DFT results

Sr3BiO5 in P1 by DFT-r2SCAN → E_f -2.42 eV per atom
NO7TiV in P21/m, #11 by r2SCAN+rVV10 → E_f -1.94 eV per atom
Al2FeN4Sc in Pc, #7 by DFT-r2SCAN → E_f -1.25 eV per atom
Co2Fe6VO8(PO4)3 in Pm by r2SCAN+U → E_f -2.01 eV per atom
Li2Mn(CO3)2(O2) in C2/c by r2SCAN+U → E_f -1.57 eV per atom
CoGa2O6Ti in C2/c, #15 by r2SCAN+U → E_f -2.31 eV per atom
CoCrF7 in I4/m by r2SCAN+U+rVV10 → E_f -2.36 eV per atom
Al2Fe3 in I41/amd, #141 by DFT-r2SCAN → E_f -0.18 eV per atom
YFe2GaGe in I4mm by revTPSS → E_f -0.45 eV per atom
Al2CuN4P in Pmn21, #31 by DFT-r2SCAN → E_f -1.00 eV per atom
orthoferrosilite (ferrous metasilicate) by r2SCAN+U+rVV10 → E_f -2.47 eV per atom [experiment: formation enthalpy -1195 kJ/mol (ferrosilite, 298 K)]
AgF3Ge in P21/c, #14 by DFT-r2SCAN → E_f -1.91 eV per atom
GeLi2Mn9O12 in P3m1, #156 by r2SCAN+U → E_f -1.95 eV per atom
praseodymium trihydride in Pmmn, #59 by DFT-r2SCAN → E_f -0.62 eV per atom
AlNbMoO7 in P2/c by r2SCAN+rVV10 → E_f -2.67 eV per atom
tungsten dioxide in P21/m, #11 by r2SCAN+rVV10 → E_f -1.88 eV per atom [experiment: WO2 (P21/c): formation enthalpy -587 kJ/mol]